First-principles data

an isolated pair of neutral B and Ca atoms, lowest electronic state found, relative to the separate atoms by scalar-relativistic LDA (remark: not checked against measurements) -> V(r = 0.35 Å) 698.7 eV, V(r = 0.4 Å) 501.4 eV, V(r = 0.45 Å) 372.9 eV, V(r = 0.5 Å) 286.3 eV, V(r = 0.6 Å) 177.9 eV, V(r = 0.7 Å) 109.6 eV